DFT results

HSE06 on r2SCAN geometries predicts that a Zn atom (bonded to 5 O at 1.92 to 2.44 Å) in amorphous InGaZnO4 (defect-free, quenched sample 7) (remark: such values missed their lab check; a learned potential made the glass) has a ⁶⁷Zn quadrupolar coupling constant C_Q of -28.7 MHz.